DFT results

compound; space group; theory; E_form [eV per atom]
SrTa₄₄B₉₀; #12; r2SCAN; -0.66
Na6O(SO4)2; Fm-3m; r²SCAN+rVV10; -1.91
Sc₃Ge₇; #65; r2SCAN; -0.46
Sr₅Nb₄O₁₅; #165; HSE06; -3.03